Computed values

Crystal  Symmetry  Method  Remark  Drude plasma frequency for light polarized along c [eV]
SrNiGe  P4/nmm  DFT-r2SCAN  doubtful  2.518